DFT results

At the DFT-HSE06 level, substitutional magnesium on the aluminum site adjacent to substitutional gallium on the aluminum site in θ-alumina (charge +1, spin 1, on the Al site with 4 O at a mean 1.77 Å and the Al site with 6 O at a mean 1.93 Å, about C1 symmetry, nucleus: Mg with 6 O at 1.94 to 2.12 Å, part of the defect, 2.12 Å from the atom with the most spin) (remark: the isotropic part lacks core polarization) shows an A_iso(²⁵Mg) of 1.90 MHz and an anisotropic ²⁵Mg hyperfine coupling constant b (A∥ = a + 2b) of 0.13 MHz.